{"compound": "Al4N3Sb", "space_group": "Pmm2", "system": "on the lattice of Al4N3As", "method": "PET-MAD-S 1.6 (machine-learned potential)", "remark": "without LO-TO splitting", "top zone-centre optical mode [cm⁻¹]": 726}